According to r2SCAN+rVV10, Al<sub>3</sub>Sc(111) bonded to LaInO<sub>3</sub>(100) (remark: this method failed its lab check) has a work of separation of 1.95 J/m², a work of adhesion (at most twice the metal's surface energy) of 1.95 J/m² and a contact angle of 73 degrees.